DFT results

## ligand-exchange pathway from RuCl4 + AlH(CH3)2 to RuHCl3 + Al(CH3)2Cl in the gas phase
ωB97X-D3(BJ) results
remark: a ground state's spin is unsure
new Ru–H bond length in the first product: 1.52 Å
Mayer bond order of the new Ru-H bond in the first product: 0.95
Hirshfeld charge of Ru in the first product: 0.44 e